Q: What does EAM (force field) give for PtAg$_{2}$Cu$_{4}$ (No. 160)?
A: The lowest zone-center optical phonon frequency (negative if imaginary) is 32.86 cm^-1.